DFT results

- Ra2SrHf3O9 (Fmmm), start: HSE06: GW (G0W0 from HSE06) computed band gap 6.25 eV
- Ag3S8 (R-3): r2SCAN computed band gap 0.00 eV